Computed values

We ran r2SCAN+U on Sr4MnTiO8 (Cmmm) (T/K = 300) and found that its frequency below which phonons contribute 50% of κ_L in 100 nm grains is 101 cm⁻¹ and its frequency below which phonons contribute 90% of κ_L in 100 nm grains is 372 cm⁻¹.